{"compound": "elementary step *BO → *B + *O on the Al-terminated (100) surface of RuAl", "method": "rev-vdW-DF2", "breaking B-O bond distance at the TS [Å]": 2.43, "magnitude of the imaginary vibrational wavenumber at the saddle point, slab kept rigid [cm-1]": 157, "net Bader charge on the adsorbate in the activated complex [e]": -2.85, "ZPE correction to the forward barrier [eV]": -0.05}
{"compound": "dissociation step *BHOH → *BH + *OH on the (321) facet of Mo", "method": "rev-vdW-DF2", "breaking B-O bond distance at the TS [Å]": 1.98, "magnitude of the imaginary vibrational wavenumber at the saddle point, slab kept rigid [cm-1]": 340, "net Bader charge on the adsorbate in the activated complex [e]": -1.06, "ZPE correction to the forward barrier [eV]": -0.06}